trigonal WMo3Se4S4 (space group P3m1, No. 156)
functional: r2SCAN+rVV10
electron density of states mass: 1.9 m_e
effective density of conduction states at 300 K: 6.6e+19 per cm³
distance to the next conduction band: 0.00 eV
hole mass: 1.1 m_e
hole density of states mass: 1.1 m_e
effective density of valence states at 300 K: 2.9e+19 per cm³